DFT results

r2SCAN gives an O atom (bonded to 2 In and 2 Zn; 2.44 Å from the defect) at interstitial H (charge -1; as H on metal; nearest metals Zn at 1.5 Å, In at 2.2 Å, Zn at 2.5 Å, In at 2.6 Å and Zn at 2.8 Å) in amorphous In-Zn oxide (In:Zn = 1:2) (remark: not checked against measurements; a learned potential made the glass; usually not the lowest form at this charge; includes a lasting rearrangement of the glass; without the cell's charged background, about 0.2 eV higher per unit of positive charge; with the core hole its sign may differ) an initial-state contribution to the O 1s binding energy shift from the average over O atoms in the defect-free film of -0.17 eV and an initial-state chemical shift of the O 1s XPS binding energy from the same atom's defect-free value of 0.10 eV.
r2SCAN gives an O atom (bonded to 1 Ga and 3 Zn; 2.76 Å from the defect) at an O vacancy (charge 0; the missing O was bonded to 2 Ga and 1 Zn; nearest metals Ga at 1.3 Å, Ga at 1.7 Å, Zn at 2.3 Å, Ga at 3.1 Å and Zn at 3.1 Å) in amorphous In-Ga-Zn-O (In:Ga:Zn = 1:3:6) (remark: not checked against measurements; a learned potential made the glass; with the core hole its sign may differ) an initial-state contribution to the O 1s binding energy shift from the average over O atoms in the defect-free film of 0.17 eV and an initial-state chemical shift of the O 1s XPS binding energy from the same atom's defect-free value of -0.03 eV.
r2SCAN predicts that an O atom (bonded to 3 In and 1 Zn; 3.44 Å from the defect) at an O vacancy holding one H (charge -1; as H on metal; the missing O was bonded to 1 In, 2 Ga and 1 Zn; nearest metals Ga at 1.8 Å, Ga at 2.1 Å, In at 2.3 Å, Zn at 2.4 Å and In at 3.7 Å) in amorphous-phase InGaZnO₄ (remark: not checked against measurements; a learned potential made the glass; metals trap two of the electrons, and in HSE06 such forms are almost never as stable as charge +1; without the cell's charged background, about 0.2 eV higher per unit of positive charge; with the core hole its sign may differ) has an initial-state contribution to the O 1s binding energy shift from the average over O atoms in the defect-free film of 0.08 eV and an initial-state chemical shift of the O 1s XPS binding energy from the same atom's defect-free value of 0.16 eV.
r2SCAN predicts that an O atom (bonded to 4 In; 3.82 Å from the defect) at an O vacancy (charge 0; the missing O was bonded to 3 In; nearest metals In at 1.9 Å, In at 2.4 Å, In at 3.1 Å, In at 3.7 Å and In at 3.8 Å) in amorphous-phase In₂O₃ (remark: not checked against measurements; a learned potential made the glass; the structure isn't a minimum in HSE06; it may ionize in a larger cell; includes a lasting rearrangement of the glass; with the core hole its sign may differ) has an initial-state contribution to the O 1s binding energy shift from the average over O atoms in the defect-free film of 0.09 eV and an initial-state chemical shift of the O 1s XPS binding energy from the same atom's defect-free value of 0.06 eV.